chalcopyrite copper aluminium diselenide in I4̄2d, neutral aluminum vacancy, 32-site supercell / DFT (PBEsol) / mean outward relaxation of the nearest neighbours around the defect: -0.146 angstrom / maximum host-atom displacement: 0.180 angstrom
Hg4ZnTe5 in Cm, neutral Te vacancy (site 4 of 5), 30-atom cell / DFT (PBEsol) / mean outward relaxation of the nearest neighbours around the defect: -0.041 angstrom / maximum host-atom displacement: 2.436 angstrom
Hf₃S₄Se₂ in P3̄m1, neutral hafnium vacancy (next to 6 S), 36-site supercell / PBE+D3(BJ) / mean outward relaxation of the nearest neighbours around the defect: -0.004 angstrom / maximum host-atom displacement: 0.091 angstrom
TiSeTe in P3̄m1, neutral titanium vacancy, 24-atom supercell, +1% in-plane biaxial strain, (0001)-oriented in the ordered crystal's frame / PBE+D3(BJ) / mean outward relaxation of the nearest neighbours around the defect: -0.083 angstrom / maximum host-atom displacement: 0.191 angstrom
CdBeSi₂P₄ in I4̄, neutral silicon-on-beryllium antisite, 32-site supercell / DFT (PBE) / mean outward relaxation of the nearest neighbours around the defect: 0.058 angstrom / maximum host-atom displacement: 0.064 angstrom
Al5GaAs2Sb4 in C2, neutral Sb vacancy (next to 3 Al and 1 Ga), 36-atom cell / DFT-LDA / mean outward relaxation of the nearest neighbours around the defect: -0.243 angstrom / maximum host-atom displacement: 0.737 angstrom
A15 trimolybdenum silicide, neutral silicon vacancy, 32-site supercell / DFT (PBE) / mean outward relaxation of the nearest neighbours around the defect: -0.028 angstrom / maximum host-atom displacement: 0.029 angstrom
Al₂Sc₄YN₇ in Cm, neutral scandium vacancy (site 4 of 4), 42-site supercell / DFT (r2SCAN) / mean outward relaxation of the nearest neighbours around the defect: 0.164 angstrom / maximum host-atom displacement: 0.744 angstrom
RhIrO4 in Cmmm, neutral O vacancy (next to 1 Ir and 2 Rh), 24-atom cell / DFT (PBE) / mean outward relaxation of the nearest neighbours around the defect: -0.064 angstrom / maximum host-atom displacement: 0.065 angstrom
In₃As₂Sb in P3m1, neutral antimony vacancy, 24-site supercell / DFT (PBEsol) / mean outward relaxation of the nearest neighbours around the defect: -0.239 angstrom / maximum host-atom displacement: 0.466 angstrom
ordered In₀.₅Ga₀.₅P in Pm, neutral gallium-on-indium antisite (site 1 of 3), 24-site supercell / DFT (PBEsol) / mean outward relaxation of the nearest neighbours around the defect: -0.120 angstrom / maximum host-atom displacement: 0.157 angstrom
ordered Sn₀.₁₂₅Si₀.₈₇₅ in Cm, neutral tin vacancy, 32-site supercell / DFT (PBEsol) / mean outward relaxation of the nearest neighbours around the defect: -0.372 angstrom / maximum host-atom displacement: 0.575 angstrom
ScGe₂SbTe₅ in P3m1, neutral tellurium vacancy (next to 3 Sb), 36-site supercell / rVV10 / mean outward relaxation of the nearest neighbours around the defect: -0.165 angstrom / maximum host-atom displacement: 0.169 angstrom
ordered Rb₃P₀.₅As₀.₅ in P6̄m2, neutral rubidium vacancy (next to 3 As, 1 P and 7 Rb), 24-site supercell / DFT (PBE) / mean outward relaxation of the nearest neighbours around the defect: -0.207 angstrom / maximum host-atom displacement: 0.758 angstrom
trigonal selenium in P3₁21, neutral monovacancy, 27-site supercell / DFT (PBE) / mean outward relaxation of the nearest neighbours around the defect: -0.304 angstrom / maximum host-atom displacement: 0.431 angstrom
InSc₆N₇ in C2/m, neutral nitrogen vacancy (site 2 of 4), 28-site supercell / DFT (PBEsol) / mean outward relaxation of the nearest neighbours around the defect: 0.044 angstrom / maximum host-atom displacement: 0.108 angstrom
AlZr₂HfC₄ in Pmmm, neutral carbon vacancy (next to 2 Al, 2 Hf and 2 Zr), 32-site supercell / DFT (r2SCAN) / mean outward relaxation of the nearest neighbours around the defect: 0.166 angstrom / maximum host-atom displacement: 0.242 angstrom
Zn₆VTi in P4/mmm, neutral zinc vacancy (next to 2 Ti, 2 V and 8 Zn), 32-site supercell / DFT (PBE) (remark: doubtful) / mean outward relaxation of the nearest neighbours around the defect: -0.021 angstrom / maximum host-atom displacement: 0.060 angstrom
ordered Sn₀.₅Ge₀.₅Se in Pmn2₁, neutral tin vacancy, 32-site supercell / rVV10 / mean outward relaxation of the nearest neighbours around the defect: -0.008 angstrom / maximum host-atom displacement: 0.585 angstrom
Mo₂WTaP₄ in Amm2, neutral tungsten-on-molybdenum antisite (site 1 of 2), 24-site supercell / DFT (PBEsol) / mean outward relaxation of the nearest neighbours around the defect: 0.003 angstrom / maximum host-atom displacement: 0.005 angstrom
SnGeS₃Se in P3m1, neutral germanium-on-selenium antisite, 24-site supercell / PBE+D3(BJ) / mean outward relaxation of the nearest neighbours around the defect: 0.050 angstrom / maximum host-atom displacement: 0.334 angstrom
Ti2CN in R-3m, neutral Ti vacancy (next to 6 C), 32-atom cell / DFT (PBE) / mean outward relaxation of the nearest neighbours around the defect: 0.054 angstrom / maximum host-atom displacement: 0.068 angstrom
RuWO₄ in P4̄2₁m, neutral oxygen vacancy (next to 1 Ru and 2 W), 24-site supercell / DFT (PBEsol) / mean outward relaxation of the nearest neighbours around the defect: -0.104 angstrom / maximum host-atom displacement: 0.265 angstrom
Hf₂N₂O in I4/mmm, neutral nitrogen vacancy, 25-site supercell / DFT (r2SCAN) / mean outward relaxation of the nearest neighbours around the defect: 0.061 angstrom / maximum host-atom displacement: 0.066 angstrom
AlMn₂Nb in Fm3̄m, neutral niobium vacancy, 32-site supercell / DFT (PBE) / mean outward relaxation of the nearest neighbours around the defect: -0.102 angstrom / maximum host-atom displacement: 0.102 angstrom
rock-salt NbC in Fm-3m, neutral C vacancy, 54-atom cell / DFT (r2SCAN) / mean outward relaxation of the nearest neighbours around the defect: 0.092 angstrom / maximum host-atom displacement: 0.092 angstrom
ordered Hf₀.₅Zr₀.₅O₂ in P2₁/m, neutral zirconium-on-hafnium antisite, 24-site supercell / DFT (PBE) / mean outward relaxation of the nearest neighbours around the defect: 0.014 angstrom / maximum host-atom displacement: 0.015 angstrom
MgZn3O4 in I-42m, neutral O vacancy, under +2.4% of biaxial strain in the (001) plane, 32-atom cell / DFT (PBEsol) / mean outward relaxation of the nearest neighbours around the defect: -0.144 angstrom / maximum host-atom displacement: 0.286 angstrom
ordered MoSi₀.₅Ge₁.₅ in Pmc2₁, neutral silicon vacancy, 24-site supercell / DFT (PBEsol) / mean outward relaxation of the nearest neighbours around the defect: -0.049 angstrom / maximum host-atom displacement: 0.195 angstrom
Al₅BN₆ in R3, neutral aluminum vacancy (site 2 of 3), 48-site supercell / DFT (PBEsol) / mean outward relaxation of the nearest neighbours around the defect: 0.194 angstrom / maximum host-atom displacement: 0.286 angstrom
germanium(IV) sulfide in P4₂/nmc, neutral germanium-on-sulfur antisite, 24-site supercell / PBE+D3(BJ) / mean outward relaxation of the nearest neighbours around the defect: -0.056 angstrom / maximum host-atom displacement: 0.427 angstrom
GaLaMg in P31m, neutral magnesium vacancy, 27-site supercell / DFT (r2SCAN) / mean outward relaxation of the nearest neighbours around the defect: -0.002 angstrom / maximum host-atom displacement: 0.180 angstrom